1. orthorhombic NbW3S8 (space group Pmm2, no. 25), neutral sulfur vacancy (V_S) (site 3 of 4), 24-atom supercell, elemental reference states: MACE-MPA-0 (machine-learned potential) (remark: doubtful: it includes the strain energy of another functional's geometry) E_form 2.6 eV